Simulation summary

## Heusler Cu2InLu (space group Fm-3m)
r2SCAN+SOC results
remark: not checked against measurements
squared Drude plasma energy: 28.0 eV²

## gas-phase dissociative electron attachment e⁻ + TiCl3(NMe2) → TiCl3⁻ + NMe2
ωB97M-V//ωB97X-D3(BJ) results
remark: not checked against measurements
thermochemical threshold energy at 0 K: 0.71 eV

## InGaZnO4 in the amorphous state, In atom (bonded to 4 O and 1 H; to 5 O without the defect; 1.97 Å from the defect) at an O vacancy holding one H (charge -1; as H on metal; the missing O was bonded to 1 In and 2 Zn; nearest metals Zn at 1.9 Å, In at 2.2 Å, Zn at 2.4 Å, Ga at 3.0 Å and Zn at 3.5 Å)
r2SCAN meta-GGA results
remark: such values missed their lab check, which had only other elements; a learned potential made the glass; metals trap two of the electrons, and in HSE06 such forms are almost never as stable as charge +1
quadrupole coupling C_Q of ¹¹⁵In: -163 MHz
field-gradient asymmetry η: 0.63

## aqueous cleavage of the Si-Si bond of SiH(OH)-SiH2 in the ring SiH(OH)(SiH2)4 (a cluster model of amorphous silicon) by F⁻, 3 extra explicit H2O, [etchant] = 1 M, associative pathway
r2SCAN-D4/SMD//B3LYP-D4 results
remark: this method missed its lab check; the change with temperature is unreliable
log10 of the Eyring rate per bond in s⁻¹ (80 °C, 1 mol/L of etchant): 5.5

## dissociative electron capture by gaseous Si(SiH3)Cl3 to form the SiCl3⁻ anion and neutral SiH3
CCSD(T)//ωB97X-D3(BJ) results
remark: not checked against measurements
thermochemical threshold energy at 0 K: 0.41 eV

## gaseous TiBr4, 10 Pa in 100 Pa of N2
PBE0-D3(BJ) results
remark: not checked against measurements
log10 of the equilibrium fraction of formula units that are monomers (100 °C): 0.0
log10 of the equilibrium fraction of formula units that are monomers (200 °C): 0.0
log10 of the equilibrium fraction of formula units that are monomers (300 °C): 0.0
log10 of the equilibrium fraction of formula units that are monomers (400 °C): 0.0

## gas-phase formation of the bare Rh⁺ ion via e⁻ + Rh(C2H4) → Rh⁺ + C2H4 + 2e⁻
r2SCAN-D4//ωB97X-D3(BJ) results
remark: not checked against measurements; an atom's spin-orbit lowering may be too small
thermochemical threshold energy at 0 K: 9.62 eV

## cubic tungsten (W) (space group Im-3m), Pd solute substituting for W at the 71° mixed dislocation with Burgers vector 1/2⟨111⟩, slip vector 1/2⟨111⟩ on (110), line sense along ⟨111⟩, one defect per 8.2 Å of dislocation length
DFT (PBEsol) results
distance from Pd to its nearest atom (at the core): 2.51 Å
Löwdin charge of Pd (at the core): 0.34 e
distance of its best site from the core's centre: 1.3 Å
excess Voronoi volume of its best site in the clean core: -3.1 %